Computed values

TASK gives a Si dangling bond with three N back-bonds plus an added Br atom near the interface between SiO2 and Si3N4 (depth in a-Si3N4 = 6.8 Å, relative to interface 1) (remark: one site in one model; one charge is only metastable; the glass itself may hold the carrier; a lower structure may be missing; the same calculation in HSE06 missed its lab check) an Et − Ev (+1/0), a-Si3N4 of -0.17 eV.